Calculated properties

[PBE0-D3(BJ)//ωB97X-D3(BJ)] gas-phase dissociative ionization e⁻ + CuCl(NMe3) → CuCl⁺ + NMe3 + 2 e⁻ (remark: not checked against measurements): minimum energy thermochemically required for the reaction at 0 K = 11.80 eV
[r²SCAN+rVV10 on rev-vdW-DF2 geometries] bare (101) surface of anatase TiO2, ordered monolayer of the sulfonic acid C12H26O3S (R-SO3H → RSO3* + H*, R = dodecyl, H* on a surface anion), 5.17 molecules per nm², 2 per cell (remark: this kind of calculation missed its lab check; such changes were mostly too negative): ΔWF upon coating (vacuum-level offset, band bending not included) = -0.79 eV
[r²SCAN+rVV10] pristine W(110), reaction C6H13S* + H2O → HexSH + OH* at a full inhibitor layer of hexanethiol (bound by HexSH → C6H13S* + ½ H2; 6.1 per nm²), 1.48 nm² cell (remark: an unconfirmed saddle; the reference surface relaxed to a lower form; the saddle may be that of another motion): net Bader charge of the reacting S atom at the TS = -0.38 e, net Bader charge of the reacting O atom at the TS = -1.21 e, net Bader charge of the reacting H atom at the TS = 0.17 e
[HSE06 + Boltzmann transport with a constant relaxation time] Zr9Ni11 [I4/m], r2SCAN structure (remark: the same calculation in r2SCAN missed its lab check on Hall coefficients for a constant mean free path): ordinary Hall effect (OHE) coefficient in a weak a-axis magnetic field at 295 K (negative for electrons) = 4.52 ×10⁻¹⁰ m³/C, ordinary weak-field Hall coefficient at 295 K with the field along the c axis (negative for electron-like carriers) = 8.16 ×10⁻¹⁰ m³/C, ordinary R_H at 295 K (low-field limit, directional average, negative if electron-like) = 5.73 ×10⁻¹⁰ m³/C